{"formula": "AgLi5Cl6", "sg": "P-3m1", "case": "selenium-on-chlorine substitution (Se_Cl) (site 2 of 3), 1 in 24", "xc": "PBEsol", "total spin magnetic moment of the cell [μB]": 0.994, "largest atomic spin magnetic moment [μB]": 0.415}
{"formula": "AgCrSe2 (silver chromium diselenide)", "sg": "R3m", "case": "rubidium-on-silver substitution (Rb_Ag), 1 in 7", "xc": "r2SCAN", "total spin magnetic moment of the cell [μB]": 21, "largest atomic spin magnetic moment [μB]": 3.219}
{"formula": "MnBi2Se2Te2", "sg": "P1", "case": "neutral Te interstitial, 28-atom cell", "xc": "rVV10", "total spin magnetic moment of the cell [μB]": 0.000, "largest atomic spin magnetic moment [μB]": 4.112}
{"formula": "AlGa5N6", "sg": "Cm", "case": "neutral nitrogen monovacancy (V_N) (site 6 of 6), 24-atom cell", "xc": "PBE+D3(BJ)", "remark": "doubtful", "total spin magnetic moment of the cell [μB]": 0.235, "largest atomic spin magnetic moment [μB]": 0.028}
{"formula": "Hf2SnS3Se3", "case": "Sb substituting for Se (site 3 of 3) in a sheet, 1 in 9", "xc": "SCAN", "remark": "doubtful", "total spin magnetic moment of the cell [μB]": 0.500, "largest atomic spin magnetic moment [μB]": 0.048}
{"formula": "ordered GaSe0.5S0.5", "sg": "R3m", "case": "chlorine-on-sulfur substitution (Cl_S) (site 1 of 2), 1 in 8", "xc": "rev-vdW-DF2", "remark": "doubtful: the moment doesn't fit the electron count, so bands are partly filled on this k-mesh", "total spin magnetic moment of the cell [μB]": 0.704, "largest atomic spin magnetic moment [μB]": 0.052}
{"formula": "ferroelectric lithium tantalate", "case": "neutral interstitial lithium (Li_i), 40-atom cell", "xc": "SCAN", "remark": "doubtful", "total spin magnetic moment of the cell [μB]": 0.259, "largest atomic spin magnetic moment [μB]": 0.057}
{"formula": "ordered MoS0.5Te1.5", "sg": "P3m1", "case": "neutral interstitial tellurium (Te_i), 24-atom cell", "xc": "PBE", "remark": "doubtful", "total spin magnetic moment of the cell [μB]": 0.106, "largest atomic spin magnetic moment [μB]": 0.038}
{"formula": "HfSiC2", "sg": "R3m", "case": "Bi substituting for Hf, under +2.25% of biaxial strain in the (0001) plane (on the ordered crystal's own axes), 1 in 7", "xc": "LDA", "remark": "doubtful", "total spin magnetic moment of the cell [μB]": 0.001, "largest atomic spin magnetic moment [μB]": 0.000}
{"formula": "ordered ScGa0.5Al0.5O3", "sg": "Cm", "case": "neutral scandium monovacancy (V_Sc) (6-fold site), 30-atom cell", "xc": "PBEsol", "total spin magnetic moment of the cell [μB]": 3, "largest atomic spin magnetic moment [μB]": 0.441}
{"formula": "SrBaF2ClI", "sg": "Pm", "case": "tellurium-on-chlorine substitution (Te_Cl) (9-fold site), 25% Te", "xc": "RPBE", "total spin magnetic moment of the cell [μB]": 1, "largest atomic spin magnetic moment [μB]": 0.404}
{"formula": "M'-type yttrium tantalate", "case": "neutral tantalum monovacancy (V_Ta), 24-atom cell", "xc": "PBEsol", "remark": "doubtful", "total spin magnetic moment of the cell [μB]": 0.226, "largest atomic spin magnetic moment [μB]": 0.181}
{"formula": "Ni20B6Sn3", "sg": "Fm-3m", "case": "iron-on-nickel substitution (Fe_Ni) (3-fold site), 1 in 20", "xc": "PBEsol", "remark": "doubtful", "total spin magnetic moment of the cell [μB]": 0.004}
{"formula": "WSSe", "sg": "P-3m1", "case": "neutral W vacancy, 24-atom cell", "xc": "r2SCAN", "remark": "doubtful: the moment doesn't fit the electron count, so bands are partly filled on this k-mesh", "total spin magnetic moment of the cell [μB]": 1.125, "largest atomic spin magnetic moment [μB]": 0.173}
{"formula": "Ruddlesden–Popper Nb2SrLi2O7", "sg": "Cmcm", "case": "neutral hydrogen interstitial (H_i), 24-atom cell", "xc": "PBE", "remark": "doubtful", "total spin magnetic moment of the cell [μB]": 0.250, "largest atomic spin magnetic moment [μB]": 0.036}
{"formula": "ZnMg2O3", "sg": "I4/mmm", "case": "nitrogen-on-oxygen substitution (N_O) (next to 2 Mg and 4 Zn), under +0.75% of biaxial strain in the (001) plane, 16.7% N", "xc": "PBE", "remark": "doubtful", "total spin magnetic moment of the cell [μB]": 0.001, "largest atomic spin magnetic moment [μB]": 0.000}
{"formula": "Rb2Hf2O5", "sg": "P4/mmm", "case": "neutral Rb vacancy (20-fold site), 36-atom cell", "xc": "PBEsol", "remark": "doubtful: the moment doesn't fit the electron count, so bands are partly filled on this k-mesh", "total spin magnetic moment of the cell [μB]": 0.557, "largest atomic spin magnetic moment [μB]": 0.035}
{"formula": "AlF3 (aluminum fluoride)", "sg": "Cmcm", "case": "silicon-on-aluminum substitution (Si_Al) (site 1 of 2), 1 in 6", "xc": "PBE", "total spin magnetic moment of the cell [μB]": 1, "largest atomic spin magnetic moment [μB]": 0.260}
{"formula": "K3SbSe4 (potassium tetraselenoantimonate)", "sg": "R3c", "case": "silicon-on-antimony substitution (Si_Sb), 1 in 4", "xc": "PBE", "total spin magnetic moment of the cell [μB]": 1, "largest atomic spin magnetic moment [μB]": 0.135}
{"formula": "TiSnS3Se", "sg": "P3m1", "case": "Sb substituting for Sn, 1 in 4", "xc": "r2SCAN0", "remark": "doubtful", "total spin magnetic moment of the cell [μB]": 0.500, "largest atomic spin magnetic moment [μB]": 0.106}
{"formula": "AlGaInP3", "sg": "P3m1", "case": "neutral interstitial aluminum (Al_i), 24-atom cell", "xc": "LDA", "remark": "doubtful", "total spin magnetic moment of the cell [μB]": 0.001, "largest atomic spin magnetic moment [μB]": 0.000}
{"formula": "thortveitite-type scandium disilicate", "case": "aluminum-on-silicon substitution (Al_Si), 1 in 6", "xc": "PBE", "total spin magnetic moment of the cell [μB]": 1, "largest atomic spin magnetic moment [μB]": 0.317}
{"formula": "CoMgGeO4", "sg": "Imma", "case": "neutral magnesium antisite on the cobalt site (Mg_Co), 28-atom cell", "xc": "PBEsol", "total spin magnetic moment of the cell [μB]": 3, "largest atomic spin magnetic moment [μB]": 2.314}
{"formula": "c-boron phosphide", "case": "neutral boron monovacancy (V_B), 54-atom cell", "xc": "PBE+D3(BJ)", "remark": "doubtful", "total spin magnetic moment of the cell [μB]": 0.081, "largest atomic spin magnetic moment [μB]": 0.005}
{"formula": "Sc2InAlO6", "sg": "R3", "case": "W substituting for In, 1 in 4", "xc": "PBE", "total spin magnetic moment of the cell [μB]": 3.003}
{"formula": "zinc-blende AlAs", "sg": "F-43m", "case": "Cd substituting for Al, 1 in 27", "xc": "AM05", "remark": "doubtful", "total spin magnetic moment of the cell [μB]": 0.000, "largest atomic spin magnetic moment [μB]": 0.000}
{"formula": "Ta8Ag2O21", "sg": "C2/m", "case": "neutral oxygen monovacancy (V_O) (site 6 of 8), 31-atom cell", "xc": "PBEsol", "total spin magnetic moment of the cell [μB]": 1.95, "largest atomic spin magnetic moment [μB]": 0.446}
{"formula": "CdMnSe2", "sg": "Cm", "case": "neutral H interstitial, 32-atom cell", "xc": "WC", "total spin magnetic moment of the cell [μB]": 1, "largest atomic spin magnetic moment [μB]": 4.566}
{"formula": "ordered Ge1.5Si1.5N4", "sg": "R3", "case": "selenium-on-nitrogen substitution (Se_N) (next to 3 Ge), 1 in 16", "xc": "SCAN", "remark": "doubtful", "total spin magnetic moment of the cell [μB]": 0.494, "largest atomic spin magnetic moment [μB]": 0.041}
{"formula": "NbAlPb2O6", "sg": "P4/mmm", "case": "neutral lead antisite on the aluminum site (Pb_Al), 40-atom cell", "xc": "r2SCAN", "remark": "doubtful", "total spin magnetic moment of the cell [μB]": 0.105, "largest atomic spin magnetic moment [μB]": 0.026}
{"formula": "β-Si3N4", "sg": "P63/m", "case": "C substituting for N (site 1 of 2), 1 in 24", "xc": "PBE", "total spin magnetic moment of the cell [μB]": 1, "largest atomic spin magnetic moment [μB]": 0.816}
{"formula": "C", "case": "P substituting for C in a sheet, 1 in 32", "xc": "PBE", "total spin magnetic moment of the cell [μB]": 1}